Calculated properties

With HSE, we obtain for the yttrium aluminum indium nitride YAl2InN4 [P2/m, No. 10] a mean bond length at the Al site for 6-fold coordination of 2.112 Å.
Calculations on GaAl3Ni8Ti2Sc2 [Cm, No. 8] with r²SCAN yield a mean bond length at the Al site for 6-fold coordination of 2.411 Å and a mean bond length at the Ga site for 6-fold coordination of 2.414 Å.
Calculations on the lanthanum aluminum gallium oxide La4AlGa3O12 [P-1, No. 2] with GGA-PBEsol yield a mean bond length at the Al site for 6-fold coordination of 1.916 Å.